[PBE0-D3(BJ)//ωB97X-D3(BJ)] the gas-phase abstraction SiH2Cl2 + H → SiHCl2 + H2 (remark: the same calculation in ωB97M-V missed its lab check on activation energies): activation enthalpy ΔH‡ at 298 K for the doublet pathway from isolated reactants = -0.1 kJ mol⁻¹
[HSE06 on r2SCAN geometries] a-InGaZnO4 model prepared by cooling at 270 K/ps, O atom (neighbours Ga at 1.79 Å (which has 4 O), Zn at 1.93 Å (4 O), Zn at 1.99 Å (4 O); 2.6 Å from the defect) at interstitial H (charge -1; as H on metal; nearest metals Ga at 1.6 Å, Ga at 2.0 Å, In at 2.6 Å, Zn at 3.5 Å and Zn at 3.5 Å) (remark: such values missed their lab check; a learned potential made the glass; usually not the lowest form at this charge): ¹⁷O QCC (C_Q) = 4.98 MHz, asymmetry ηQ of the quadrupole coupling tensor = 0.72
[transition-state theory on HSE06-D3(BJ)//r2SCAN+rVV10] dimerized Si(100)-(2×1) surface saturated with one H atom per dimer atom, reaction [C4H10O3P]* + Ru(tmm)(CO)3 → [C4H10O3P]Ru(tmm)(CO)2* + CO (Ru(tmm)(CO)3 = tricarbonyl(trimethylenemethane)ruthenium) at a full inhibitor layer of butylphosphonic acid (bound by BuPO3H2 + H* → PC4H10O3* + H2; 5.1 per nm²), lateral cell area 1.18 nm², under 10 Pa of gas (remark: not checked against measurements; from a constrained structure, not a true saddle; the final products' energy is unknown; with estimated vibrations): log10 of the site-normalised net rate (s⁻¹) at 150 °C, parallel reactions not considered = -69.0, log10 of the site-normalised net rate (s⁻¹) at 250 °C, parallel reactions not considered = -55.7, log10 of the site-normalised net rate (s⁻¹) at 350 °C, parallel reactions not considered = -46.6
[scalar-relativistic r2SCAN] an isolated pair of neutral Al and Tl atoms, lowest electronic state found, classical scattering by the repulsive part of the potential, Al striking Tl at rest, by laboratory energy (remark: not checked against measurements): nuclear stopping cross section at 113 eV = 96.4 eV Å², nuclear stopping cross section at 340 eV = 178 eV Å², nuclear stopping cross section at 1132 eV = 307 eV Å², nuclear stopping cross section at 3396 eV = 461 eV Å²
[LAK on r2SCAN geometries] Be-doped InP (F-43m, 6.25% of In sites substituted, 1.2×10²¹ cm⁻³), non-SOC calculation, ordered array of charge-neutral dopants, undoped r2SCAN+rVV10 cell parameters (remark: not checked against measurements): depth of EF below the valence-band edge for rigid undoped-host bands with the same hole count = 0.258 eV, density of states at the Fermi energy for a rigid-band model of the pristine host with equal hole density = 7.5e+21 per eV per cm³
[r2SCAN+rVV10] c-ZrO2 (110) slab in vacuum (Fm-3m, 8 cation layers), 36 Å² surface cell, 2 H2O added to each of the top and bottom faces (remark: not checked against measurements; the film left that phase as it relaxed, and what it became depends on the search): mean bond length of surface oxygen with 3 cation neighbours = 2.10 Å, mean Bader charge of 3-coordinate oxygen at the surface = -1.31 e, avg. M–OH bond length (surface OH, bound to 1 cation) = 2.09 Å, mean net Bader charge of OH attached to 1 cation at the surface = -0.71 e, mean d(M–OH) for surface OH bonded to 2 cations = 2.28 Å, avg. OH Bader charge (at the surface, bound to 2 cations) = -0.72 e
[rev-vdW-DF2] dissociation of adsorbed SiH2F2 into adsorbed SiHF2 and H on Mo(110) (remark: not checked against measurements): reaction energy relative to isolated adsorbed species, without coadsorbate interactions = -0.23 eV
[r2SCAN+rVV10//rev-vdW-DF2] C-H bond scission in adsorbed CH to give C* + H* on Hf/N-terminated HfN(100) (remark: not checked against measurements; the program warned about an electronic state): reaction energy relative to isolated adsorbed species, without coadsorbate interactions = -0.04 eV
[DFT (PBEsol)] OH-functionalized 4H-SiC(0001) with one group per top-layer Si atom, band of the antisymmetric Si-O stretch of O bonded to two Si (one mode per cell) at the reacting site after the step O-H* + SiMe3(NMe2) → O-SiMe3* + HNMe2, slab model with a cell area of 1.0 nm² (remark: not checked against measurements; an idealized termination; the product may have lower forms): out-of-plane IR intensity per cell = 280 km/mol
[rev-vdW-DF2] Si/Ti-terminated TiSi(210) with one Si atom 0.7 Å below the surface replaced by O, axes b < c < a, O relaxes off the site (remark: this method missed its lab check on pure metals): formation energy of substitutional O on the Si site relative to H2O(g) − H2(g) and Si(s) = 0.04 eV, segregation energy ΔE_seg referenced to a like site 5.0 Å beneath the surface (negative values favour this site) = -0.39 eV
[DFT (r2SCAN)] non-crystalline In–Ga–Zn oxide with [In]:[Ga]:[Zn] = 5:1:3, Zn atom (bonded to 4 O; 3.27 Å from the defect) at an O vacancy (charge 0; the missing O was bonded to 2 In and 1 Zn; nearest metals In at 1.4 Å, In at 2.1 Å, Zn at 2.2 Å, In at 3.2 Å and Zn at 3.3 Å) (remark: such values missed their lab check; a learned potential made the glass): ⁶⁷Zn C_Q = -18.2 MHz, asymmetry ηQ of the quadrupole coupling tensor = 0.78
[DFT (PBEsol)] Rh (Fm-3m), Si on Rh's site at the 1/2⟨110⟩ edge dislocation, Burgers vector 1/2⟨110⟩, line along ⟨112⟩, glide plane (111), one defect per 9.3 Å of line: nearest-neighbor distance of Si in the bulk = 2.65 Å, Lowdin charge of Si, bulk = -0.23 e
[a collision-limit estimate on PBE0-D3(BJ)] gas-phase reaction LiBr → Li + Br (remark: not checked against measurements): log₁₀ of the upper-bound high-pressure-limit rate coefficient in s⁻¹ at 200 °C = -28.8, log₁₀ of the upper-bound high-pressure-limit rate coefficient in s⁻¹ at 300 °C = -21.2, log₁₀ of the upper-bound high-pressure-limit rate coefficient in s⁻¹ at 400 °C = -15.8
[r2SCAN+rVV10] bare CoSi2(111), ending in a Si-Co-Si trilayer, Cl atom (bonded to Si and Co of the surface) of reacted MoCl5 (split into Cl3Mo (on Co and Si), Cl (on Co and Si) and Cl (on Si)), coverage 0.91 per nm² (remark: other products may be lower): d(Cl–Si_surf) = 2.11 Å, d(Cl–Co_surf) = 2.50 Å, perpendicular height above the outermost heavy atom of the adsorbate-free substrate = 1.7 Å
[transition-state theory on HSE06-D3(BJ)//r2SCAN+rVV10] SiOCH, modeled as methylated amorphous SiO2 with 2.8 Si-CH3 and 1.4 OH per nm², Co(CO)3(NO) adsorbed, lateral cell area 1.45 nm², under 10 Pa of gas (remark: not checked against measurements; its electronic state is in doubt; one patch of a glass that a learned potential made; the slab may have a lower form): log10 of the fractional coverage of physisorbed or chemisorbed intact molecules in equilibrium with the gas at 250 °C, not counting reactions = -8.2
[hybrid DFT (HSE06)] Zr5Sb3S (P63/mcm), r2SCAN-relaxed structure: ρ₀λ product along a (constant mean free path approximation) = 35.5 ×10⁻¹⁶ Ω m², (ρ₀λ)_c, constant mean free path = 16.1 ×10⁻¹⁶ Ω m², ρ0λ from the directionally averaged conductivity in the constant-mean-free-path approximation = 25.3 ×10⁻¹⁶ Ω m²
[one-shot HSE06 on r2SCAN+rVV10 orbitals and geometries] free-standing (100) film of 3 cation layers cut from body-centred tetragonal (P42/mnm) AlN, bare slab, Miller indices for a 5.3 × 5.3 × 3.1 Å cell (remark: this method missed its lab check; the k-mesh can miss a band edge): bulk-referenced ionization potential (average of the two surfaces) = 6.67 eV
[HISS] GaN, Cd-Si pair (CdGa–SiGa), total magnetic moment 1 μB for q = +1 and 0 μB for q = 0 (remark: such values missed their lab check): Eem for electron capture at q = +1 (vertical, if radiative) = 2.99 eV, E_abs for hole photoemission to the valence band from q = +1 (vertical) = 1.07 eV
[DFT (PBEsol)] perovskite-type SrTiO3 in which barium replaces 4 of the strontium atoms in 8 formula units, one quasi-random cell, (001) film at +2% biaxial strain, space group Ama2 (remark: not checked against measurements; for one orientation of the dopants): minimum Γ-point optical phonon wavenumber (40-atom cell, without LO/TO splitting) = 75 cm-1, frequency of the highest zone-center optical mode (40 atoms per cell, no LO/TO splitting) = 791 cm-1
[r2SCAN ΔSCF on r2SCAN+rVV10 geometries] (2×1)-reconstructed Si0.5Ge0.5(100) with each dimer atom capped by a single H, C atom (in CH3; bonded to 3 H, and to Si of the surface) of reacted AlMe3 (split into C2H6Al (on Ge) and CH3 (on Si)), coverage = 0.82/nm2 (remark: its lab check passed, but had no case like this; one random arrangement of the alloy; other products may be lower): binding energy Eb of the carbon 1s level with respect to the vacuum level of the surface without adsorbates (calibrated to one measured line) = 288.84 eV
[harmonic transition-state theory on RPBE//rev-vdW-DF2] SiCl2I* → SiClI* + Cl* on Ni/Si-terminated NiSi(111): lg(k_fwd/s⁻¹) at 200 °C = 9.9, lg(k_fwd/s⁻¹) at 300 °C = 10.3, lg(k_fwd/s⁻¹) at 400 °C = 10.7
[r2SCAN + Boltzmann transport with a constant mean free path] filled β-Mn-type Mo3Re2C, r2SCAN-relaxed structure (remark: this method missed its lab check; the bands' parts of the mean Hall coefficient nearly cancel, so unequal scattering could change even its sign): apparent carrier conc. n_Hall at 295 K (from magnitude of avg. RH) = 9.37 ×10²² cm⁻³, Hall mobility μH at 295 K per nanometer of mean free path = 0.346 cm² V⁻¹ s⁻¹
[PBEsol on r2SCAN geometries] ruthenium interstitial in amorphous La2O3, q = +1 e, Fermi level in mid-gap, arithmetic mean over the global-minimum sites of the cells (remark: not checked against measurements; a learned potential made the glass; the glass settled further in some cells; this method may prefer other sites): solution energy with bulk ruthenium as the reference state = 1.97 eV, solution energy (atomic Ru reference) = -5.80 eV
[DFT (PBEsol)] Hf2Si (I4/mcm), randomly distributed Si vacancies, 6.2 defects per 100 lattice sites, i.e. 19% of the Si sublattice: mass density = 11.8 g/cc, relative volume difference from the pristine crystal with the same number of sites (uncertain by 0.5 percentage points or more) = -1.6 %